Computed values

Q: What does transition-state theory with Eckart tunneling on PW6B95-D3(BJ)//ωB97X-D3(BJ) give for the gas-phase protolysis Ti(N(CH3)2)3Cp + N2H4 → Ti(N(CH3)2)2(NH2NH)Cp + HN(CH3)2 (remark: the same calculation in ωB97M-V missed its lab check on rates)?
A: The log10 of the rate constant in cm³ molecule⁻¹ s⁻¹ (100 °C, high-pressure limit) is -26.1, the log10 of the rate constant in cm³ molecule⁻¹ s⁻¹ (200 °C, high-pressure limit) is -24.1, the log10 of the rate constant in cm³ molecule⁻¹ s⁻¹ (300 °C, high-pressure limit) is -22.7 and the log10 of the rate constant in cm³ molecule⁻¹ s⁻¹ (400 °C, high-pressure limit) is -21.7.

Q: What does r²SCAN on r²SCAN+rVV10 geometries give for vanadium-doped 2H-MoS2 (P63/mmc) at a doping level of 5.8×10²⁰ atoms/cm³ (3.12% Mo-site substitution) (layered bulk crystal, periodic neutral dopants, pristine r2SCAN+rVV10 cell, no SOC) (remark: the same calculation in HSE06 missed its lab check)?
A: The optical effective mass of the holes is 0.866 m_e and the unscreened plasma energy is 0.958 eV.